Computed values

PET-OMAD-S (machine-learned potential) gives Sn2Pd (No. 225) (+3% strain applied along the [001] axis) an energy relative to the unstrained cell of 3.548 meV/atom and a uniaxial stress, positive in tension of 1.720 GPa.